Crystal; Symmetry; Case; observed; Functional; Remark; Result
KLaFeTaO6; P4mm; -; -; GGA-PBEsol; not the ground state; "lattice parameter a 3.920 angstrom; lattice constant c 7.923 angstrom"
intermetallic IrSn2; Fm-3m; Sb substituting for Sn (Sb_Sn), 6.25% Sb-doped; -; GGA-PBEsol; -; "lattice parameter a 6.341 angstrom; average bond length at the dopant site (4 nearest neighbors) 2.726 angstrom; ΔV_atom/V_atom 0.154 %"
Zr3RhCu2; Cmmm; -; -; GGA-PBEsol; -; "lattice parameter a 4.532 angstrom; unit-cell edge length b 13.57 angstrom; lattice constant c 3.305 angstrom; crystallographic density D_x 8.229 g/cm3; mean NN distance 2.776 angstrom; shortest nearest-neighbor distance 2.767 angstrom"
tetragonal strontium carbide; -; La substituting for Sr (La_Sr), 1-in-8 replacement; -; r²SCAN; -; "lattice parameter a 4.071 angstrom; lattice constant c 6.758 angstrom; average bond length at the dopant site (10 nearest neighbors) 2.853 angstrom; ΔV_atom/V_atom -2.140 %"
A15 Mo3Ga; Pm-3n; Zn substituting for Ga (Zn_Ga), 12.5% Zn-doped; -; r²SCAN; -; "lattice parameter a 4.943 angstrom; average bond length at the dopant site (12 nearest neighbors) 2.759 angstrom; ΔV_atom/V_atom 0.048 %"
CdI2-type magnesium iodide; -; -; a = 4.14 Å (CdI2 type), density 4.43 g/cm³ (hexagonal); rev-vdW-DF2; -; "lattice parameter a 4.158 angstrom; lattice constant c 6.846 angstrom; crystallographic density D_x 4.505 g/cm3; mean NN distance 2.929 angstrom; Mg–neighbour distance averaged over the 6 closest atoms 2.929 angstrom"
gallium aluminum antimonide Ga3Al2Sb5; Cm; -; -; r²SCAN; -; "lattice parameter a 14.43 angstrom; unit-cell edge length b 4.357 angstrom; lattice constant c 10.66 angstrom; interaxial angle β in the conventional cell 119.6 degrees"
magnesium nickel fluoride Mg3NiF8; P2/m; -; -; GGA-PBEsol; -; "lattice parameter a 4.641 angstrom; unit-cell edge length b 3.068 angstrom; lattice constant c 9.276 angstrom"